DFT results

formula, space group, experimental value, theory, remark, formation enthalpy [eV/atom]
Pt3NiAl5, P3m1, -, r2SCAN, -, -0.79
Sc6HfZrO12, Pm, -, HSE06, -, -3.53
Pd4Cu3Sn2, C2/m, -, PET-MAD-S 1.6 (machine-learned potential), -, -0.29
Ti4Mo2CoNi, I4/mmm, -, RPA@PBEsol, doubtful: it includes the strain energy of another functional's geometry, -0.22
Pd4Au3, Immm, -, MACE-MPA-0 (machine-learned potential), -, -0.07
IrNiSi4, R-3m, -, r2SCAN, -, -0.44
CuHg2AlTe4, Pmn21, -, LAK, doubtful: it includes the strain energy of another functional's geometry, -0.20
Sc3Sb2Te, C2/c, -, SOGGA, doubtful: it includes the strain energy of another functional's geometry, -1.05
In4Se3S2, C2/m, -, LDA, doubtful: it includes the strain energy of another functional's geometry, -0.57
V2CrCo, P4/mmm, -, PBEsol, -, -0.13
Ti7Cr6, R-3m, -, TM, doubtful: it includes the strain energy of another functional's geometry, 0.05
Fe4Co2SnSi, P-4m2, -, PET-OMat-S (machine-learned potential), -, -0.16
PtAuPdCu3, I4/mmm, -, PBEsol, -, -0.11
Ga3AlN3As, Pm, -, rMS-RPBEl, -, -0.26
MgZn3Cd2S2Se4, Cm, -, PET-OMAD-S (machine-learned potential), -, -0.76
MoReSe4, Pmmn, -, HSE06+D3(BJ), doubtful: it includes the strain energy of another functional's geometry, -0.44
Rb3KCl8, P1, -, r2SCAN, doubtful: it includes the strain energy of another functional's geometry, -1.53
Hf2Zr4FeSn2, Amm2, -, r²SCAN+rVV10, -, -0.36
Pt2PdB, Cmcm, -, vdW-DF2, doubtful: it includes the strain energy of another functional's geometry, -0.05
SrCu3, R-3m, -, PET-MAD-S 1.6 (machine-learned potential), -, -0.07
KNaSmNbO5, P4/nmm, -, r2SCAN, doubtful: it includes the strain energy of another functional's geometry, -2.88
LiCl, P63/mmc, LiCl (Fm-3m): formation enthalpy -408.6 kJ/mol (298 K), HSE06, -, -1.91
La3PAs2, Immm, -, BEEF-vdW, -, -1.58
Mg2Cd4S2Te3Se, C2, -, PBEsol, -, -0.57